Computed values

Formula, Symmetry, Theory, Remark, Result
cubic LaCoO3, Pm-3m, DFT (r2SCAN), the crystal is unstable, energy to give off O2 4.47 eV per molecule
Sn₂(PO₄)Cl, "P1̄, No. 2", r²SCAN+rVV10, -, energy to give off O2 6.56 eV per molecule; mass that the first step gives off as O2 17.4 %